Computed values

## C18H10S4 (P-1, no. 2), P = 4 GPa
r²SCAN+D3(BJ) results
longest distance from S to its first shell of neighbours: 1.747 Å
change in volume: -17.43 %

## TiNbZrS3Se3 (R3, no. 146)
HSE06+D3(BJ) results
density of states within about 0.2 eV of the Fermi level: 0.330 states/eV per atom

## Au2AgSn4 (R-3m)
r²SCAN results
volume: 24.0 Å³/atom

## WMn2In (P4/mmm)
rMS-RPBEl results
density of states within about 0.2 eV of the Fermi level: 0.650 states/eV per atom
mean Fermi velocity: 2.967 10⁵ m/s
spin polarisation near the Fermi level: 15.42 %
largest spin moment on one atom: 3.070 μB

## SrBi2SnO6 (R3, no. 146), ε_biax = -0.8% in the (10-10) plane
HSE06 results
theoretical smallest direct gap: 4.483 eV
energy relative to the unstrained cell: -14.19 meV/atom
mean in-plane stress, positive in tension: 1.203 GPa

## CdGa7 (Fm-3m, no. 225)
r²SCAN results
formation energy: 0.14 eV/atom

## calcium squarate (I41/amd, no. 141)
r²SCAN results
formation energy: -1.28 eV/atom

## MgY2O4 (Cmce)
LAK results
remark: doubtful: it includes the strain energy of another functional's geometry
formation energy: -3.52 eV/atom

## Zr2SOH2Br2 (Pm), +2.4% shear strain between [100] and [010]
r²SCAN+D3(BJ) results
mean distance to the nearest neighbour: 2.244 Å
shortest distance from S to its first shell of neighbours: 2.560 Å
longest distance from S to its first shell of neighbours: 2.676 Å

## CFN (Pmmn)
PBEsol+D3(BJ) results
hole mass (harmonic mean over directions): 2.743 m_e

## TiMo3Se2Te6 (P3m1, no. 156), ε_biax = -0.5% in the (0001) plane
r²SCAN+rVV10 results
theoretical band gap: 0.00 eV

## InAlNSb (P3m1, no. 156)
PBEsol results
volume: 19.5 Å³/atom

## Co2Pd2Mn (I4mm)
HISS results
theoretical band gap: 0.00 eV

## GeSb2Se2Te2 (R-3m, no. 166)
LAK results
remark: doubtful: the average over energy may be far from the value at the Fermi level itself, and can even change the other way
density of states within about 0.2 eV of the Fermi level: 0.461 states/eV per atom

## FrRb2TaTe4 (P-42m, no. 111), P222 atomic arrangement with 67% mixed pairs
PBEsol results
volume: 44.0 Å³/atom

## WTiS4 (Cm)
PBEsol+DMFT results
largest lasting moment of a d shell in the paramagnet: 0.107 μB
largest instantaneous moment of a d shell: 1.514 μB
mass enhancement of the quasiparticles: 1.042